rev-vdW-DF2 gives the reaction SiH3N(CH3)2* → SiH2N(CH3)2* + H* on Si-terminated IrSi(011) (axes b < a < c) precovered with 7.6 Cl per nm² (1.57 nm² cell) (remark: this method missed its lab check on clean surfaces' barriers; the layer rearranges into a higher form than its reference, and a lower one may exist; any barrier to entering the layer is left out) a saddle-point energy with respect to the gaseous reactant of -0.02 eV.
DD-r2SCAN predicts that the platinum–nitrogen complex (PtSi–NSi) in diamond cubic silicon (net spin 0 μB at charge +1 and 1 μB at charge 0) (remark: one charge is never the lowest (negative U)) has a (+1/0) charge transition level above the VBM of 0.51 eV and a (+1/0) charge transition level below the CBM of 0.64 eV.
PBEsol ΔSCF on r2SCAN+rVV10 geometries gives a C atom (in C9H17N2Zr; bonded to 3 H and N; C-N 1.46 Å; one of 3 alike) of the adsorbed product of the step O-H* + ZrCp(NMe2)3 → O-Zr(C5H5)(NMe2)2* + HNMe2 on amorphous HfO2 with 6.7 OH groups/nm² (coverage 0.84 per nm²) (remark: not checked against measurements; one small patch, and a learned potential made the glass; the product may have lower forms) a C 1s core-level shift relative to C bonded to 3 H and N in gas-phase ZrCp(NMe2)3 of -1.21 eV.
HISS gives La on Hf's site near the interface of monoclinic HfO2(001) on amorphous SiO2 (0.9 Å into the monoclinic HfO2 from interface 2, at a site bonded to 7 O) (remark: one site in one model; a metastable level in HSE06; the same calculation in HSE06 missed its lab check) a thermodynamic transition level ε(0/-1) referenced to the valence band maximum of monoclinic HfO2 of 2.04 eV.
r2SCAN with semicore states predicts that an O atom (bonded to 4 In at 2.12 to 2.24 Å) (the lower in coupling of 2 such) in amorphous 10:1:1 indium-gallium-zinc oxide (defect-free, quenched sample 5) (remark: such values missed their lab check; a learned potential made the glass) has a NQCC C_Q for ¹⁷O of -1.48 MHz.
LAK with a full core hole on r2SCAN geometries predicts that an O atom (neighbours Ga at 1.82 Å (which has 4 O), Ga at 1.87 Å (4 O), Ga at 2.11 Å (6 O)) in a-Ga2O3 (defect-free, quenched sample 5, 1 eV broadening, energy scale calibrated to ZnO's measured peak) (remark: not checked against measurements; a learned potential made the glass) has a maximum cross-section σ_max of the 1st of 3 O K-edge absorption peaks of 1.29 Mb, an O K-edge XANES peak height (absolute cross section, 2nd of 3 peaks) of 0.75 Mb and an O K-edge XANES peak cross-section (peak 3 of 3) of 0.72 Mb.
LAK on r2SCAN geometries gives an O atom (bonded to 2 In and 1 Ga; 3.91 Å from the defect) at interstitial H (charge +1; as a hydroxyl; nearest metals In at 2.7 Å, Zn at 2.9 Å, In at 3.0 Å, Zn at 3.0 Å and In at 3.0 Å) in amorphous 2:2:1 indium-gallium-zinc oxide (remark: such values missed their lab check; a learned potential made the glass; includes a lasting rearrangement of the glass) a NQCC C_Q for ¹⁷O of 5.12 MHz.
binary-encounter-Bethe (BEB) theory on Hartree-Fock orbitals with an ωB97M-V threshold gives gaseous SnMe3(OSiMe3) (name: trimethyl(trimethylsiloxo)tin) (remark: this method missed its lab check) a peak electron-impact total ionization cross section (TICS) of 25.5 Å².
PBE0-D3(BJ)//ωB97X-D3(BJ) gives gaseous ScCp2H (name: bis(cyclopentadienyl)hydridoscandium) (remark: not checked against measurements) a vertical ionization energy of 8.32 eV, an adiabatic ionization energy (AIE) including structural rearrangement of the cation of 6.76 eV, an adiabatic electron affinity of 0.31 eV and an anion vertical electron detachment energy (VEDE) of 0.36 eV.
PBEsol on HSE06 geometries predicts that the phosphorus–calcium complex (PN–CaGa) in wurtzite gallium nitride (charge 0, spin 1/2, about C3v symmetry, nucleus: Ga with 3 N at 1.91 to 1.95 Å and 1 P at 2.23 Å, 2.23 Å from the atom with the most spin, mean of 3 alike) (remark: the isotropic part lacks core polarization) has a ⁶⁹Ga isotropic hyperfine coupling of -38.3 MHz and a ⁶⁹Ga anisotropic hyperfine parameter b (A∥ = a + 2b) of 1.84 MHz.
LAK on r2SCAN geometries predicts that an O atom (bonded to 3 Ga at 1.86 to 2.13 Å) in amorphous In-Ga oxide (In:Ga = 1:5) (defect-free, quenched sample 3) (remark: such values missed their lab check; a learned potential made the glass) has a NQCC C_Q for ¹⁷O of 5.39 MHz.
HSE06 on r2SCAN geometries gives a Ga atom (neighbours O at 1.84, 1.88, 1.94 and 1.94 Å; nearest metal Ga at 3.17 Å; 1.95 Å from the defect) at an O vacancy (charge +2; the missing O was bonded to 2 Ga and 2 Zn; nearest metals Ga at 2.0 Å, Zn at 2.4 Å, Ga at 2.8 Å, Zn at 2.9 Å and Zn at 3.3 Å) in amorphous 1:4:1 indium-gallium-zinc oxide (remark: such values missed their lab check; a learned potential made the glass) a C_Q (e²qQ/h) of ⁷¹Ga of 43.3 MHz and an EFG asymmetry parameter η of 0.18.
rev-vdW-DF2 predicts that an antiparallel bilayer of CdI2-type ZnBr2 sliding from AbC AcB to AbC BaC stacking (sites lettered from the bottom, anions in capitals) (remark: not checked against measurements) has a lattice parameter fixed to that of the isolated monolayer of 3.744 angstrom, a change in the electrostatic potential discontinuity, top-side minus bottom-side vacuum of -12.7 mV, a switchable 2D polarization (half the absolute change in out-of-plane dipole moment per unit area) of 0.056 pC/m, a single-layer 2D elastic constant C11 of 39.6 N/m and a single-layer 2D elastic constant C12 of 15.3 N/m.
PBEsol (partly with r2SCAN force constants) + T-matrix predicts that a cobalt-on-indium substitution (CoIn) in indium gallium zinc oxide (R3m) (ordered model, charge +1, 1 unpaired electron) (remark: not checked against measurements; the defect's scattering is probably a little low; a charged defect's resonance can depend on the cell's size; leaves out scattering by the defect's spin or reorientation; the change in the bonds probably reaches beyond the atoms calculated; the real, disordered material conducts heat much less well; sensitive to a small gap between the defect's levels) has a minimum resonant phonon-scattering frequency, sharp or broad, from the phase shifts δ(ω) of 2.5 THz.
a mean-field microkinetic model on optB88-vdW//rev-vdW-DF2 (worse than guessing on published processes) gives thermal ALD of Pt on Pt(111) from Pt(MeCp)(CH3)3, then O3 (doses: 10 Pa for 2 s then 100 Pa for 10 s, with 5 s purges) (remark: this model missed its lab check; depends on steps whose barriers are unknown; the model has no sink for the precursor's carbon, so any that stays limits growth; saturation is unsure, as dense layers rebuild the surface; the window has gaps) a minimum temperature of the ALD window, scanned from 50 to 400 °C of 75 °C.
rev-vdW-DF2 gives the transition state for diffusion of O into the Al/Ru-terminated RuAl(110) surface (the most weakly bound atom of an adsorbed layer of 5.3 O atoms/nm² (4 per cell), with the others left on the surface, between its most stable site up to 2.15 Å deep and that 2.15 to 4.3 Å deep) a largest atomic displacement in the host lattice caused by all the cell's oxygen atoms together of 0.54 angstrom and a total host strain energy E_strain from all O atoms in the cell of 2.00 eV.
PBEsol ΔSCF on r2SCAN+rVV10 geometries gives an O atom (in OS; bonded to S) of reacted SOCl2 (split into ClOS (on Ir and O) and Cl (on Ir)) on 0.25 ML O(fcc)/Ir(111)-(2×2) (coverage 0.98 per nm²) (remark: not checked against measurements; other products may be lower) a ΔBE(O 1s) vs. O bonded to S in SOCl2(g) (adsorbate-free surface work function Φ added) of -2.65 eV.
PBEsol ΔSCF on HSE06 geometries gives an O atom (bonded to 2 Si at 1.63 to 1.64 Å with an angle of 150°; 0.0 Å from the defect's centre; 4.2 Å into the amorphous SiO2 from the interface) at an O dangling bond (backed by one Si) (charge +1; 4.2 Å into the amorphous SiO2 from the interface) in a stack of SiO2 layer on the (111) surface of silicon (remark: atoms' shifts narrowly missed their lab check; one small model of the interface; atoms move off their sites; the defect has rebonded away from its first site; a final state kept from drawing electrons into an empty level; not converged with the cell's size) a XPS binding-energy shift of O 1s from the same atom's defect-free value of -0.29 eV and a ΔE_B^initial(O 1s) vs. the same atom without the defect of 0.36 eV.
optB88-vdW//rev-vdW-DF2 gives the reaction AlH2(dmap)* → AlH(dmap)* + H* on Al-terminated Ni2Al3(10-11) (dmap: 1-dimethylamino-2-propoxide) (remark: the same calculation in rev-vdW-DF2 missed its lab check) an activation energy from the adsorbed reactant of 0.54 eV and a saddle-point energy with respect to the gaseous reactant of -2.00 eV.
rev-vdW-DF2 predicts that the band of the N-C stretch of CH3 bonded to N (mixed with the N-C stretch of CH2 bonded to C and N; C-C stretch of CH3 bonded to C; the higher in wavenumber of 2 such; one mode per cell) at the reacting site after the step N-H* + Hf(NEtMe)4 → N-Hf(NEtMe)3* + HNEtMe on α-cristobalite SiO2(101) with 4.9 NH2 per nm² (1.6 nm² cell) (remark: such values missed their lab check in r2SCAN+rVV10; one of several forms of this termination; the product may have lower forms) has a harmonic vibrational wavenumber ν̃ of 1104 1/cm.
DFT-HSE06 predicts that H interstitial near the interface of a-Al2O3 and the (-201) face of β-phase Ga2O3 (4.3 Å into the β-Ga2O3 from interface 1, bonded to 1 O at charge +1, bonded to 2 Ga at charge -1) (remark: one site in one model) has a total spin magnetisation in charge state -1 of 0.00 μ_B, a minimum bond length at the H atom (H–Ga bond), charge state -1 of 1.673 angstrom and a q_IAO(H), charge state -1 of -0.17 e.
r2SCAN on HSE06 geometries predicts that La on Zr's site next to interstitial H in HfZrO4 (Pc) (polar orthorhombic phase, Hf and Zr in alternate (001) planes, charge +1, spin 1/2, about C1 symmetry, nucleus: Hf with 7 O at 2.02 to 2.34 Å, 2.08 Å from the atom with the most spin) (remark: a lower, rearranged state exists) has a spin density integrated over the atom's Voronoi cell of -0.010 electrons.
DFT-HSE06 gives a carbon-on-cadmium substitution (CCd) in ordered Mg0.75Cd0.25Te (P-43m) (an ordered alloy) a zero-phonon energy for electron capture at a centre of charge +1 of 1.73 eV, a structural relaxation energy after a defect of charge +1 captures an electron of 0.34 eV, an average phonon energy for electron capture in charge state +1 of 24 meV, a S (Huang–Rhys, lower bound) for e⁻ capture at q = +1 of 14.2, a classical electron capture barrier for charge state +1 of 1.42 eV and a vertical emission energy for radiative electron capture by the +1 state of 1.39 eV.
LAK with a full core hole on r2SCAN geometries predicts that an O atom (neighbours Ga at 1.81 Å (which has 4 O), Zn at 1.93 Å (4 O), Zn at 1.93 Å (4 O)) in amorphous gallium zinc oxide with an atomic Ga:Zn ratio of 2:1 (defect-free, quenched sample 6, 1 eV broadening, energy scale calibrated to ZnO's measured peak) (remark: such values missed their lab check; a learned potential made the glass) has an oxygen K-edge XAS onset (0.25 Mb cross-section threshold) of 532.10 eV, a spectral centroid E_c of the oxygen K-edge absorption in the range 528 to 548 eV of 538.46 eV and a X-ray energy at which the O K-edge absorption has its only peak of 534.8 eV.
DFT-HSE06 predicts that a rhodium-on-silicon substitution (RhSi) in 4H-silicon carbide (4H polytype, charge -2, spin 3/2, on the hexagonal site of Si, about C3v symmetry, nucleus: Si with 4 C at 1.82 to 1.91 Å, 3.09 Å from the atom with the most spin, mean of 3 alike) (remark: the isotropic part lacks core polarization) has an eigenvalue of A(²⁹Si) closest to zero of -5.38 MHz, an intermediate-magnitude principal value of the ²⁹Si hyperfine tensor of -6.12 MHz and a ²⁹Si HF tensor principal value A_ii (largest in magnitude) of -6.79 MHz.
RPBE on r2SCAN+rVV10 geometries predicts that a shorted MIM structure with rhodium-terminated RhAl(001) plates and a (001)-oriented P4mm PbZr0.5Ti0.5O3 insulator (17 cation planes thick, ending in PbO, ordered alloy, CsCl-type RhAl strained to fit the film, abrupt single-domain model) (remark: the same calculation in HSE06 missed its lab check; the electrode is strained by up to 5.2%) has an electron injection barrier at the electrode from which the polarization points away of 1.29 eV, an electron SBH at the interface on the head side of the polarization vector of 0.82 eV, a p-type SBH (polarization away from the interface) of 1.20 eV and a Schottky barrier for holes Φ_Bp (P toward the contact) of 1.68 eV.
r2SCAN molecular dynamics predicts that the recoil ejection of W from the surface of W(211) without adsorbates (kick along the outward normal to the W atom, which has 8 W-W bonds to the surface and is outermost, 0.98 nm² cell at 0 K, one trajectory after a recoil of 10.59 eV) has a normal component of the W kinetic energy after 16.35 fs of 8.99 eV, a normal component of the W kinetic energy after 35.12 fs of 6.51 eV, a normal component of the W kinetic energy after 53.43 fs of 4.80 eV, a normal component of the W kinetic energy after 79.5 fs of 3.25 eV, a normal component of the W kinetic energy after 111.63 fs of 2.07 eV and a normal component of the W kinetic energy after 147.63 fs of 1.33 eV.
HISS gives the vacancy–beryllium complex (VAs–BeGa) in zincblende gallium arsenide (F-43m) (net spin 1 μB at charge -1 and 0 μB at charge -2) (remark: one charge is never the lowest (negative U); the pair isn't bound at some charges; this method missed its lab check) a (-1/-2) charge transition level above the VBM of 1.34 eV and a (-1/-2) charge transition level below the CBM of 0.38 eV.
binary-encounter-Bethe (BEB) theory on Hartree-Fock orbitals with an ωB97M-V threshold predicts that gaseous NbCl5(SMe2) (name: pentachloro(dimethyl sulfide)niobium) (remark: not checked against measurements) has a peak electron-impact total ionization cross section (TICS) of 27.5 Å² and an electron energy E_max at peak ionization cross section of 72 eV.
PW6B95-D3(BJ)//ωB97X-D3(BJ) predicts that the gas-phase protolysis MoH2Cp2 + HN(CH3)2 → MoH(N(CH3)2)Cp2 + H2 (remark: the same calculation in ωB97M-V missed its lab check on transition metals' reaction enthalpies) has a molar reaction enthalpy Δ_rH at T = 298 K of 48.1 kJ mol⁻¹.
DFT-r2SCAN predicts that an O atom (bonded to 3 In; to 2 In and 1 Ga without the defect; 1.81 Å from the defect) at interstitial H (charge -1; as a hydroxyl; nearest metals In at 2.4 Å, In at 2.5 Å, In at 2.5 Å, In at 2.6 Å and Ga at 3.0 Å) in amorphous In-Ga oxide (In:Ga = 2:1) (remark: not checked against measurements; a learned potential made the glass; metals trap two of the electrons, and in HSE06 such forms are almost never as stable as charge +1; includes a lasting rearrangement of the glass; without the cell's charged background, about 0.2 eV higher per unit of positive charge; with the core hole its sign may differ) has an O 1s BE shift (initial state only) vs. mean O BE of the defect-free film of -0.42 eV and an O 1s BE shift (initial state only, same atom, defective minus pristine) of 0.23 eV.
optB88-vdW//rev-vdW-DF2 predicts that Ni(CO)4* on Al/Ni-terminated NiAl(110) precovered with 4.3 C2H5/nm² (0.94 nm² cell) (remark: the same calculation in rev-vdW-DF2 missed its lab check on clean surfaces; the layer rearranges into a higher form than its reference, and a lower one may exist) has a ΔE_ads (negative for stable adsorption) of -0.85 eV and a change in adsorbate binding energy from the clean surface (positive = weakened, negative = strengthened) of 0.81 eV.